Calculated properties

Calculations on the band of the O-H stretch of weakly hydrogen-bonded OH bonded to Si (one mode per cell) at the reacting site after the step Si-O-H* + HfCl4 → Si-O-HfCl3* + HCl (earlier: SiCl4 binds at O-H and loses Cl as HCl, then H2O replaces the grafted group's Cl with OH, releasing HCl (three times)) on α-cristobalite SiO₂(101) with a single-silanol density of 4.9 nm⁻² (cell area 1.6 nm²) with r²SCAN+rVV10 (remark: the product may have lower forms) yield a mean length of the bonds involved in the stretch of 0.973 Å, a longitudinal interatomic force constant (Cartesian IFC) of the bond of 44.4 eV/Å² and a H-bond length d(H···Cl) of 2.37 Å.

Calculations on the second transition state in the aqueous oxidation of the Si-C bond of Si(OH)F2-CH3 (a cluster model of a low-k organosilicate) by H2SO5 (3 further explicit waters, etchant at 1 mol/L, its parts already together, multistep oxidation; at this point: C-O forms, Si-C breaks, O-O breaks and 2 H transfers) with B3LYP-D4/C-PCM yield a Si–C(leaving group) distance of 2.004 Å and a magnitude of the imaginary wavenumber of 560 cm^-1.

Calculations on the reaction SiH3* + H* → SiH4(g) (recombinative desorption) at an adatom and the nearest rest atom (N-SiH3 and Al-H) on AlN(0001)-2x2 (N adatoms, otherwise H-covered) (1.00 nm² surface cell) with ωB97M-V//r²SCAN+rVV10 (remark: r2SCAN+rVV10 missed its lab check on barriers) yield an E_act of 3.00 eV, a reverse barrier from the adsorbed products of 0.07 eV and a max(Ej − Ei) over all states i and later states j of the reaction path, including the desorbed state of 3.57 eV.

Calculations on one impact of a neutral 25 eV Ar atom on fluorinated m-HfO₂(1̄11) (18.3 F nm⁻²) after 2.3 nm⁻² O → 2 F exchanges (incident at 90° to the surface plane, undeflected path 1.32 Å from F and 0.56 Å from Hf, respectively 1.0 Å above and 0.5 Å below the highest host atom, depth positive below that atom, target temperature 0 K) with r²SCAN molecular dynamics (remark: one trajectory, not a mean) yield a depth of the impinging particle after 38.1 fs of simulation time of -0.91 Å, a depth of the impinging particle after 47.1 fs of simulation time of -0.97 Å, a depth of the impinging particle after 56 fs of simulation time of -1.10 Å, a depth of the impinging particle after 64.8 fs of simulation time of -1.23 Å and a depth of the impinging particle after 73.6 fs of simulation time of -1.37 Å.

Calculations on an O atom (bonded to 3 Ga and 1 Zn; to 2 Ga and 1 Zn without the defect; 2.45 Å from the defect) at interstitial H (charge -1; as H on metal; nearest metals Ga at 1.8 Å, Zn at 1.8 Å, Zn at 2.8 Å, In at 2.9 Å and Ga at 3.1 Å) in amorphous indium gallium zinc oxide with an atomic ratio of In:Ga:Zn = 1:3:2 with r²SCAN (remark: not checked against measurements; a learned potential made the glass; usually not the lowest form at this charge; without the cell's charged background, about 0.2 eV higher per unit of positive charge; with the core hole its sign may differ) yield an initial-state O 1s core-level binding energy shift relative to the O average in the defect-free film of 0.24 eV and an O 1s binding energy shift in the initial-state approximation, relative to the same atom without the defect of -0.21 eV.

With RPBE molecular dynamics, we obtain for one impact of a neutral 8 eV He atom on clean W(100) (at normal incidence, lateral offsets 1.87 Å from W at the top and 0.60 Å from W 1.5 Å down from the top, surface at 0 K) (remark: not checked against measurements; the slab relaxed to another structure in this functional; one trajectory, not a mean) an exit energy of the reflected He of 6.93 eV and an E_f/Ei of the scattered He of 86.6 %.

Calculations on NO on Se's site in free-standing monolayer 1T-PtSe2 with HSE06 (remark: depends on the cell's size; such values missed their lab check) yield an acceptor ionization energy (0/-1) of 1.67 eV, a (0/-1) level's depth below the conduction band minimum of 0.31 eV and a (0/-1) charge transition level relative to the vacuum level of -4.46 eV.

Calculations on an O atom (bonded to 2 Ga; to 1 In and 2 Ga without the defect; 3.87 Å from the defect) at interstitial H (charge -1; as a hydroxyl; nearest metals Ga at 2.3 Å, Zn at 2.6 Å, Ga at 2.6 Å, In at 2.8 Å and Zn at 2.9 Å) in amorphous In-Ga-Zn oxide (In:Ga:Zn = 1:4:1) with HSE06 on r²SCAN geometries (remark: such values missed their lab check; a learned potential made the glass; metals trap two of the electrons, and in HSE06 such forms are almost never as stable as charge +1; includes a lasting rearrangement of the glass) yield a C_Q (e²qQ/h) of ¹⁷O of 5.50 MHz.